CO2 adsorbed on bare Ta(110), coverage 0.81 per nm², intact by rev-vdW-DF2 (remark: at best metastable, as a reacted form is lower in r2SCAN+rVV10) => shortest C_ads–Ta_surf bond distance 2.16 angstrom